DFT results

[PBEsol + defect scattering theory] orthorhombic Al3Ni in Pnma, Al_i defect, with one nickel atom dislodged from its original site (remark: not checked against measurements; less reliable, as a host atom has left its site): Δρ0,avg/c in the dilute limit = 18.5 μΩ cm per at.%
[LAK on r²SCAN geometries] amorphous InGaZnO4, In atom (bonded to 6 O; 2.59 Å from the defect) at interstitial H (charge +1; as a hydroxyl; nearest metals Zn at 2.2 Å, In at 2.6 Å, Ga at 2.7 Å, In at 2.8 Å and Ga at 2.9 Å) (remark: such values missed their lab check, which had only other elements; a learned potential made the glass): ¹¹⁵In quadrupole coupling C_Q (eQV_zz/h) = -248 MHz
[rev-vdW-DF2] atomic F adsorbed on Al-terminated RuAl(100) precovered with 11.2 F per nm², surface cell area 1.07 nm² (remark: the surface itself rearranges; the layer rearranges into a higher form than its reference, and a lower one may exist): shortest F–Al bond length between adsorbate and surface = 1.86 Å
[RPBE//r²SCAN+rVV10] bare Mo(110), inhibitor layer of N,N-dimethylaniline (bound by PhNMe2 → C8H10N* + ½ H2), 1.54 nm² cell (remark: r2SCAN+rVV10 missed its lab check on layers' densities and losses): ΔE_rxn per added molecule, 0 → 0.7 nm⁻² = -0.94 eV, ΔE_rxn per added molecule, 0.7 → 1.3 nm⁻² = -0.45 eV, ΔE_rxn per added molecule, 1.3 → 2 nm⁻² = 0.55 eV